{"compound": "PdPt3Ge2", "space_group": "Pmc21", "system": "(010) surface, 15.2 Å film", "method": "hybrid DFT (HSE06)", "remark": "doubtful: it includes the strain energy of another functional's geometry", "surface energy γ [J m-2]": 1.30}
{"compound": "LaY2In3", "space_group": "P4/mmm", "method": "DFT (r2SCAN)", "V/N [Å³ per atom]": 27.9}